DFT results

monoclinic zinc tungstate, (001) surface plane, film 10.0 angstroms in thickness by DFT-PBE → mean distance to the nearest neighbour 1.837 Å, distance between the film's outermost nuclei 9.615 Å, shortest distance between two atoms 1.789 Å
Heusler TiRu2Al, (110) surface plane, film 4.3 angstroms in thickness by DFT-PBEsol → mean distance to the nearest neighbour 2.473 Å, distance between the film's outermost nuclei 2.248 Å, shortest distance between two atoms 2.439 Å
CoPdAs (Pnma), (100) surface, 13.0 Å film by DFT-PBE → mean distance to the nearest neighbour 2.389 Å, distance between the film's outermost nuclei 12.55 Å, shortest distance between two atoms 2.265 Å
Pb4SnSe5 (I4/mmm), (100) surface, 8.5 Å film by DFT (LDA) → mean distance to the nearest neighbour 2.812 Å, distance between the film's outermost nuclei 6.332 Å, shortest distance between two atoms 2.761 Å
Sc2AlN3 (Immm), (001) surface, 18.5 Å film by DFT-PBE → mean distance to the nearest neighbour 2.108 Å, distance between the film's outermost nuclei 16.69 Å, shortest distance between two atoms 1.975 Å
Ta-W-Mo compound Ta2WMo2 (Cm, no. 8), (010) surface plane, film 9.1 angstroms in thickness by DFT-PBE → mean distance to the nearest neighbour 2.697 Å, distance between the film's outermost nuclei 6.810 Å, shortest distance between two atoms 2.662 Å
ZrGeTe (P4/nmm, no. 129), (100) surface plane, film 3.9 angstroms in thickness by DFT-PBEsol → mean distance to the nearest neighbour 2.701 Å, distance between the film's outermost nuclei 3.587 Å, shortest distance between two atoms 2.453 Å
ordered Mg0.75Zn0.25O (C2/m, no. 12), (010) surface plane, film 4.5 angstroms in thickness by DFT-PBEsol → mean distance to the nearest neighbour 2.029 Å, distance between the film's outermost nuclei 2.939 Å, shortest distance between two atoms 1.981 Å
wurtzite indium antimonide, (11-20) surface plane, film 9.4 angstroms in thickness by DFT-PBE → mean distance to the nearest neighbour 2.847 Å, distance between the film's outermost nuclei 7.560 Å, shortest distance between two atoms 2.831 Å
Co-Ag compound CoAg (R-3m, no. 166), (11-20) surface plane, film 4.0 angstroms in thickness by DFT-PBEsol → mean distance to the nearest neighbour 2.466 Å, distance between the film's outermost nuclei 2.847 Å, shortest distance between two atoms 2.118 Å
TaAsCl (R3m, no. 160), free-standing 2D crystal, 2 ML by PBE+D3(BJ) → mean distance to the nearest neighbour 2.588 Å, height between the outermost atoms 10.80 Å, mean spacing of the layers 6.964 Å
ordered Sc0.5Al0.5N (R-3m, no. 166), (11-20) surface plane, film 7.6 angstroms in thickness by DFT-PBE → mean distance to the nearest neighbour 2.022 Å, distance between the film's outermost nuclei 6.193 Å, shortest distance between two atoms 1.947 Å